Computed values

[TM] Pd2Cd5Au (space group Cmmm) (remark: doubtful: the cell and its end members may not have kept one structure): ΔH_mix relative to PdAu3 (I4/mmm) and PdCd3 (I4/mmm) = -41.36 meV per atom